Compound; Space group; Case; Theory; αL(300 K) from MD with a universal MLIP [ppm/K]
MnCo3Si4; R3; temperature: 1600; PET-OMat, by classical dynamics at 300 K; 11.4
Y5Hf3N8; R-3m; temperature: 1600; PET-MAD, by classical dynamics at 300 K; 9.5